Relaxed structures from a DFT study of interstitial Al at the C core of the 90° Shockley partial in SiC (F-43m)

They can include metastable forms and reference structures, such as a clean host or a free molecule. Learned potentials proposed many of the starting structures, and made any amorphous part.

The defect in the dipole's cell (AlC288Si288, charge +1), relaxed in r2SCAN:
577
Lattice="15.0888 -15.1411 0.0158 16.9147 15.1411 -0.0209 0 0 12.3218" pbc="T T T"
C 15.719 -12.932 0.024
Si 17.47 -12.287 0.021
C 12.034 -10.444 0.031
C 17.398 -10.401 0.013
Si 13.837 -9.793 0.022
C 8.437 -7.863 0.012
C 13.816 -7.895 0.013
Si 15.604 -7.262 0.008
Si 10.242 -7.229 0.008
C 15.633 -5.37 0.004
Si 22.679 -4.794 0.007
Si 6.603 -4.694 0.015
Si 12.087 -4.711 0.003
C 22.704 -2.917 0.004
C 27.842 -2.872 0.021
C 6.529 -2.804 0.011
Si 2.89 -2.2 0.018
C 2.638 -0.312 0.041
C 14.28 -0.312 -0.003
Si 0.843 0.317 0.016
Si 6.061 0.362 0.022
C 27.175 2.032 0.007
Si 23.522 2.729 0.003
Si 29.058 2.796 0.035
Si 12.822 2.906 -0.005
C 18.154 4.729 -0.006
C 23.561 4.655 0.028
C 12.867 4.774 0
Si 19.949 5.347 -0.002
Si 14.629 5.383 -0.003
Si 25.356 5.362 0.008
C 19.97 7.245 0.001
C 9.342 7.254 -0.01
C 14.637 7.262 0.001
Si 11.102 7.872 0.012
Si 16.404 7.887 -0.003
Si 21.759 7.88 0.008
C 11.077 9.747 0.035
C 16.37 9.774 -0.002
C 21.736 9.782 0
Si 12.825 10.38 0.008
Si 18.136 10.404 -0.004
C 18.045 12.293 -0.007
Si 14.503 12.886 -0.01
Si 24.447 -2.289 0.102
Si 10.91 0.508 0.136
C 24.492 -0.409 0.291
Si 25.722 0.716 1.024
Si 8.815 0.511 1.169
C 20.037 -10.365 1.532
C 16.488 -7.89 1.548
C 21.781 -7.874 1.532
Si 18.256 -7.259 1.543
Si 23.552 -7.278 1.542
C 18.274 -5.381 1.54
C 23.546 -5.421 1.545
C 12.967 -5.342 1.549
Si 20.043 -4.774 1.538
Si 9.366 -4.656 1.512
Si 14.767 -4.726 1.545
C 20.097 -2.897 1.531
C 14.866 -2.834 1.544
C 9.409 -2.73 1.451
Si 21.852 -2.325 1.54
Si 16.676 -2.207 1.532
Si 11.332 -2.148 1.526
C 21.939 -0.442 1.502
C 16.91 -0.321 1.516
Si 18.725 0.302 1.484
C 3.271 2.227 1.542
C 13.644 2.225 1.535
C 18.956 2.189 1.518
C 8.452 2.325 1.467
Si 20.789 2.791 1.52
Si 4.992 2.905 1.521
Si 15.42 2.853 1.533
Si 10.202 2.955 1.522
C 15.495 4.74 1.535
C 20.849 4.695 1.534
C 10.222 4.805 1.533
Si 6.703 5.407 1.506
Si 11.989 5.393 1.538
Si 17.274 5.367 1.534
C 22.673 7.238 1.549
C 11.989 7.261 1.547
C 17.293 7.257 1.537
Si 13.749 7.883 1.541
Si 19.074 7.886 1.538
C 13.718 9.764 1.544
C 19.047 9.783 1.539
Si 15.474 10.393 1.541
Si 20.828 10.426 1.539
C 15.39 12.279 1.538
Si 17.134 12.924 1.535
C 16.936 14.817 1.536
C 13.066 -12.949 1.579
Si 14.835 -12.298 1.567
C 14.744 -10.412 1.56
Si 16.513 -9.774 1.553
Si 11.154 -9.745 1.573
C 11.149 -7.85 1.555
Si 7.545 -7.223 1.564
Si 12.94 -7.236 1.555
C 7.55 -5.295 1.552
Si 25.289 -4.777 1.601
C 3.835 -2.818 1.562
Si 26.986 -2.258 1.59
Si 5.619 -2.145 1.574
C 27.029 -0.379 1.552
C 5.351 -0.257 1.619
C 11.749 -0.296 1.586
Si 3.5 0.342 1.574
Si 13.489 0.332 1.553
Si 30.243 0.301 1.556
C 24.366 1.959 1.625
C 26.261 4.847 1.556
Si 22.657 5.312 1.562
C 25.252 -2.881 1.666
Al 26.453 2.957 1.68
Si 23.592 0.15 1.845
C 9.091 -0.274 2.893
Si 8.601 -2.101 3.024
Si 21.225 0.247 3.049
Si 7.584 2.953 3.016
C 7.585 4.808 3.041
C 15.731 -12.93 3.108
Si 17.48 -12.287 3.103
C 12.075 -10.4 3.105
C 17.402 -10.403 3.093
Si 13.854 -9.769 3.102
Si 19.157 -9.761 3.083
C 8.437 -7.856 3.115
C 13.831 -7.878 3.092
C 19.132 -7.89 3.081
Si 15.611 -7.253 3.089
Si 20.895 -7.276 3.076
Si 10.24 -7.215 3.095
C 15.638 -5.366 3.084
C 20.896 -5.42 3.076
C 10.256 -5.294 3.077
Si 22.661 -4.849 3.081
Si 12.079 -4.697 3.089
Si 17.418 -4.741 3.08
Si 6.654 -4.636 3.099
C 22.657 -3.024 3.071
C 17.507 -2.854 3.076
C 27.871 -2.885 3.109
C 12.157 -2.801 3.096
C 6.65 -2.67 3.097
Si 2.884 -2.202 3.098
Si 14.011 -2.188 3.087
Si 19.286 -2.24 3.073
C 2.65 -0.31 3.1
C 14.28 -0.305 3.107
C 19.465 -0.348 3.064
C 29.454 -0.335 3.113
Si 0.859 0.319 3.096
Si 16.082 0.324 3.078
Si 27.684 0.312 3.12
Si 10.861 0.352 3.089
C 21.662 2.132 3.081
C 11.015 2.243 3.056
C 16.279 2.212 3.07
C 5.829 2.353 3.073
Si 18.079 2.839 3.063
Si 29.1 2.845 3.123
Si 12.787 2.862 3.07
C 23.566 4.646 3.11
C 12.846 4.745 3.076
C 18.159 4.732 3.07
Si 9.346 5.409 3.068
Si 14.618 5.368 3.075
Si 19.955 5.353 3.073
Si 25.36 5.372 3.106
C 9.341 7.266 3.073
C 14.63 7.252 3.078
C 19.98 7.258 3.076
Si 11.106 7.872 3.086
Si 16.4 7.881 3.078
Si 21.775 7.897 3.083
C 11.088 9.739 3.105
C 16.368 9.769 3.08
C 21.767 9.822 3.078
Si 12.837 10.375 3.09
Si 18.134 10.402 3.079
C 18.042 12.292 3.077
Si 14.509 12.914 3.088
Si 24.333 -2.335 3.244
Si 6.024 0.503 3.222
C 27.37 2.168 3.198
Si 23.561 2.715 3.194
C 23.788 -0.509 3.7
Si 8.113 0.515 4.254
C 22.257 -0.516 4.394
C 14.752 -10.402 4.642
C 20.035 -10.363 4.633
Si 11.163 -9.77 4.645
Si 16.518 -9.77 4.635
C 11.143 -7.867 4.632
C 16.492 -7.885 4.629
C 21.78 -7.878 4.616
Si 18.26 -7.256 4.622
Si 23.548 -7.28 4.63
Si 7.542 -7.219 4.648
Si 12.938 -7.243 4.631
C 18.28 -5.378 4.62
C 23.544 -5.423 4.632
C 7.548 -5.294 4.642
C 12.967 -5.349 4.625
Si 20.051 -4.774 4.616
Si 9.363 -4.657 4.629
Si 14.767 -4.728 4.624
C 20.115 -2.901 4.61
C 3.818 -2.836 4.632
C 14.868 -2.84 4.622
C 9.401 -2.731 4.622
Si 21.883 -2.344 4.599
Si 26.974 -2.266 4.633
Si 16.673 -2.206 4.617
Si 5.584 -2.146 4.636
C 26.779 -0.375 4.561
C 16.9 -0.32 4.619
Si 13.423 0.345 4.643
Si 18.687 0.313 4.604
Si 30.26 0.316 4.644
C 3.265 2.227 4.634
C 13.631 2.227 4.615
C 18.94 2.201 4.605
C 8.442 2.325 4.551
Si 20.769 2.817 4.607
Si 4.988 2.91 4.626
Si 10.196 2.909 4.595
Si 15.417 2.85 4.609
C 15.491 4.738 4.614
C 20.841 4.713 4.614
C 26.291 4.719 4.633
C 10.218 4.776 4.603
Si 22.652 5.326 4.637
Si 6.704 5.402 4.592
Si 11.983 5.382 4.616
Si 17.273 5.364 4.611
C 22.669 7.247 4.625
C 11.986 7.253 4.624
C 17.292 7.254 4.616
Si 13.749 7.874 4.62
Si 19.072 7.882 4.617
C 13.721 9.75 4.624
C 19.044 9.775 4.617
Si 15.474 10.392 4.623
Si 20.822 10.417 4.618
C 15.395 12.278 4.625
Si 17.138 12.926 4.623
C 16.96 14.821 4.63
C 13.099 -12.931 4.675
Si 14.85 -12.291 4.659
Si 25.298 -4.812 4.667
C 25.277 -2.954 4.71
Si 11.289 -2.149 4.652
C 5.178 -0.284 4.689
C 11.566 -0.264 4.693
Si 3.438 0.333 4.66
C 24.589 2.133 4.723
Si 26.387 2.813 4.676
Si 25.007 0.254 4.901
C 7.834 -0.283 5.962
Si 21.467 0.257 6.019
Si 19.313 -2.226 6.14
Si 8.322 -2.136 6.098
C 19.596 -0.341 6.086
Si 16.066 0.325 6.149
Si 27.581 0.264 6.115
C 21.684 2.154 6.116
Si 18.07 2.844 6.144
Si 7.593 2.937 6.104
C 7.582 4.793 6.126
Si 9.347 5.391 6.143
C 9.341 7.246 6.149
C 15.737 -12.927 6.199
Si 17.479 -12.283 6.189
C 12.064 -10.414 6.186
C 17.405 -10.396 6.177
Si 13.847 -9.775 6.181
Si 19.156 -9.742 6.166
C 8.443 -7.88 6.184
C 13.825 -7.882 6.173
C 19.139 -7.869 6.163
Si 15.609 -7.253 6.169
Si 20.907 -7.256 6.157
Si 10.241 -7.237 6.172
C 15.638 -5.364 6.165
C 20.923 -5.383 6.158
C 10.269 -5.327 6.156
Si 22.695 -4.792 6.171
Si 6.603 -4.692 6.179
Si 12.085 -4.713 6.165
Si 17.423 -4.736 6.159
C 22.745 -2.907 6.164
C 27.852 -2.913 6.17
C 6.53 -2.803 6.174
C 12.185 -2.822 6.162
C 17.52 -2.847 6.154
Si 2.892 -2.201 6.185
Si 14.018 -2.195 6.161
C 2.649 -0.312 6.215
C 14.274 -0.311 6.162
C 29.384 -0.338 6.157
Si 0.858 0.321 6.199
Si 6.063 0.362 6.184
C 16.27 2.214 6.151
C 27.286 2.158 6.209
C 5.881 2.257 6.15
C 11.071 2.353 6.151
Si 23.544 2.753 6.203
Si 29.068 2.832 6.185
Si 12.821 2.906 6.155
C 18.152 4.733 6.153
C 23.552 4.676 6.178
C 12.865 4.775 6.158
Si 25.355 5.334 6.171
Si 14.628 5.383 6.156
Si 19.948 5.352 6.156
C 19.969 7.248 6.159
C 14.637 7.26 6.161
Si 11.104 7.859 6.169
Si 16.404 7.885 6.159
Si 21.758 7.882 6.164
C 11.081 9.724 6.191
C 16.371 9.771 6.162
C 21.736 9.783 6.159
Si 12.831 10.358 6.162
Si 18.137 10.403 6.16
C 18.048 12.291 6.162
Si 14.484 12.906 6.158
Si 24.515 -2.327 6.304
Si 10.909 0.507 6.297
C 25.045 -0.505 6.72
Si 8.815 0.51 7.329
C 26.579 -0.497 7.489
C 9.408 -2.733 7.613
C 22.128 -0.387 7.597
Si 18.732 0.309 7.644
C 8.451 2.323 7.628
C 13.067 -12.939 7.739
Si 14.831 -12.296 7.731
C 14.744 -10.408 7.721
C 20.036 -10.367 7.695
Si 11.135 -9.804 7.723
Si 16.513 -9.772 7.715
C 11.13 -7.889 7.716
C 16.491 -7.886 7.709
C 21.776 -7.883 7.694
Si 12.929 -7.254 7.714
Si 18.26 -7.253 7.703
Si 23.546 -7.296 7.702
Si 7.545 -7.231 7.724
C 12.961 -5.353 7.711
C 18.284 -5.372 7.699
C 23.539 -5.449 7.706
C 7.55 -5.299 7.714
Si 20.057 -4.759 7.696
Si 9.366 -4.66 7.674
Si 14.764 -4.73 7.706
C 20.131 -2.874 7.684
C 3.838 -2.82 7.726
C 14.865 -2.837 7.705
Si 21.902 -2.28 7.686
Si 26.961 -2.333 7.712
Si 16.678 -2.205 7.693
Si 5.62 -2.144 7.737
Si 11.33 -2.149 7.688
C 11.747 -0.297 7.749
C 16.913 -0.318 7.678
Si 3.509 0.342 7.739
Si 13.486 0.333 7.716
Si 30.193 0.308 7.699
C 3.275 2.227 7.709
C 13.642 2.226 7.697
C 18.951 2.197 7.675
Si 26.271 2.725 7.723
Si 20.782 2.803 7.673
Si 4.994 2.905 7.685
Si 15.419 2.854 7.694
Si 10.201 2.952 7.683
C 15.493 4.741 7.697
C 20.845 4.706 7.692
C 26.244 4.663 7.709
C 10.221 4.801 7.695
Si 22.65 5.33 7.715
Si 6.701 5.402 7.668
Si 11.989 5.389 7.699
Si 17.274 5.367 7.695
C 22.668 7.248 7.707
C 11.988 7.253 7.709
C 17.293 7.256 7.699
Si 13.748 7.877 7.703
Si 19.074 7.885 7.7
C 13.715 9.754 7.708
C 19.048 9.78 7.701
Si 15.469 10.392 7.701
Si 20.828 10.424 7.701
C 15.379 12.278 7.697
Si 17.123 12.925 7.697
C 16.907 14.818 7.7
Si 25.287 -4.843 7.769
C 25.258 -3.001 7.846
C 5.357 -0.257 7.783
C 24.374 2.101 7.787
Si 23.877 0.228 7.942
C 9.09 -0.275 9.054
Si 21.309 0.261 9.135
Si 27.403 0.255 9.144
Si 19.153 -9.763 9.245
C 19.129 -7.891 9.242
Si 15.605 -7.259 9.248
Si 20.892 -7.279 9.236
C 15.637 -5.369 9.244
C 20.894 -5.422 9.236
C 10.254 -5.306 9.237
Si 22.658 -4.857 9.235
Si 17.421 -4.739 9.238
C 22.657 -3.033 9.22
C 17.517 -2.851 9.231
Si 14.01 -2.19 9.248
Si 19.303 -2.229 9.221
Si 8.6 -2.102 9.185
C 19.519 -0.339 9.197
C 29.288 -0.342 9.198
Si 0.854 0.319 9.241
Si 16.083 0.324 9.237
C 21.644 2.15 9.232
C 11.014 2.243 9.218
C 16.278 2.213 9.231
C 27.244 2.155 9.24
C 5.831 2.352 9.236
Si 18.078 2.84 9.222
Si 29.037 2.816 9.24
Si 7.584 2.95 9.178
Si 12.787 2.862 9.233
C 12.845 4.744 9.239
C 18.158 4.732 9.232
C 7.583 4.804 9.202
Si 9.345 5.403 9.23
Si 14.617 5.368 9.238
Si 19.955 5.353 9.235
C 9.338 7.257 9.236
C 14.628 7.252 9.243
C 19.98 7.257 9.239
Si 16.399 7.88 9.239
Si 21.773 7.899 9.245
C 16.366 9.766 9.239
C 21.767 9.821 9.241
Si 18.133 10.4 9.238
C 18.039 12.289 9.234
Si 14.47 12.908 9.227
C 15.723 -12.931 9.27
Si 17.476 -12.287 9.266
C 12.051 -10.428 9.264
C 17.398 -10.405 9.255
Si 13.837 -9.785 9.257
C 8.441 -7.888 9.263
C 13.821 -7.891 9.253
Si 10.236 -7.233 9.252
Si 12.076 -4.704 9.25
Si 6.654 -4.636 9.258
C 27.843 -2.9 9.265
C 12.156 -2.805 9.257
C 6.651 -2.671 9.258
Si 2.881 -2.203 9.257
C 2.647 -0.311 9.256
C 14.28 -0.305 9.267
Si 10.859 0.351 9.251
Si 23.506 2.767 9.296
C 23.541 4.681 9.275
Si 25.349 5.326 9.25
Si 11.105 7.854 9.256
C 11.085 9.709 9.28
Si 12.825 10.36 9.252
Si 24.336 -2.36 9.372
Si 6.027 0.503 9.384
C 23.797 -0.533 9.73
Si 8.114 0.514 10.417
C 22.267 -0.524 10.504
Si 21.879 -2.348 10.739
C 26.705 -0.391 10.739
Si 18.709 0.309 10.741
Si 30.215 0.299 10.727
C 8.444 2.325 10.713
C 13.034 -12.951 10.811
Si 14.819 -12.303 10.808
C 14.734 -10.416 10.801
C 20.033 -10.365 10.793
Si 11.146 -9.79 10.8
Si 16.507 -9.778 10.795
C 11.137 -7.882 10.794
C 16.484 -7.893 10.789
C 21.776 -7.88 10.777
Si 12.932 -7.253 10.791
Si 18.255 -7.26 10.782
Si 23.544 -7.282 10.79
Si 7.542 -7.223 10.798
C 12.965 -5.356 10.785
C 18.275 -5.381 10.779
C 23.534 -5.426 10.793
C 7.548 -5.298 10.795
Si 20.046 -4.776 10.773
Si 25.286 -4.815 10.829
Si 9.363 -4.66 10.787
Si 14.766 -4.733 10.783
C 20.111 -2.901 10.763
C 3.818 -2.837 10.791
C 14.871 -2.843 10.78
C 9.401 -2.733 10.782
Si 26.941 -2.279 10.789
Si 11.289 -2.15 10.811
Si 16.678 -2.208 10.772
Si 5.584 -2.147 10.795
C 5.176 -0.285 10.849
C 16.914 -0.321 10.769
Si 3.437 0.332 10.816
Si 13.424 0.344 10.804
C 24.533 2.147 10.831
C 3.263 2.226 10.793
C 13.632 2.227 10.777
C 18.94 2.198 10.765
Si 15.418 2.85 10.771
Si 20.762 2.809 10.76
Si 26.315 2.797 10.78
Si 4.987 2.909 10.786
Si 10.197 2.908 10.757
C 15.492 4.738 10.776
C 20.84 4.709 10.781
C 26.276 4.699 10.796
C 10.218 4.775 10.766
Si 22.646 5.331 10.802
Si 6.702 5.401 10.753
Si 11.983 5.381 10.782
Si 17.274 5.363 10.774
C 22.667 7.249 10.792
C 11.986 7.25 10.794
C 17.292 7.253 10.778
Si 13.747 7.877 10.786
Si 19.073 7.881 10.78
C 13.715 9.757 10.791
C 19.043 9.774 10.778
Si 15.47 10.39 10.777
Si 20.822 10.416 10.779
C 15.384 12.278 10.767
Si 17.129 12.923 10.77
C 16.93 14.818 10.751
C 25.247 -2.955 10.871
C 11.567 -0.265 10.854
Si 24.859 0.265 10.931
C 7.833 -0.283 12.125
C 19.587 -0.35 12.237
Si 21.457 0.231 12.166
Si 27.736 0.184 12.199
Si 19.152 -9.746 12.325
C 19.134 -7.874 12.323
Si 20.902 -7.26 12.317
C 20.911 -5.39 12.319
C 10.27 -5.323 12.315
Si 17.418 -4.742 12.319
C 17.514 -2.852 12.313
C 12.187 -2.821 12.321
Si 14.021 -2.195 12.32
Si 19.305 -2.234 12.296
Si 8.322 -2.136 12.257
C 29.476 -0.363 12.289
Si 16.074 0.323 12.302
C 21.683 2.132 12.279
C 16.273 2.211 12.312
C 5.881 2.257 12.31
C 11.072 2.353 12.312
Si 18.073 2.839 12.306
Si 7.593 2.939 12.264
C 7.583 4.796 12.287
Si 9.347 5.396 12.304
